First-principles data

Within HISS, Rh2InP (Pmmn) is found to have a theoretical band gap of 0.00 eV.

Within PET-OMAD-S (machine-learned potential), AlGa6BP4Sb4 (Cm) is found to have a volume of 22.7 Å³ per atom.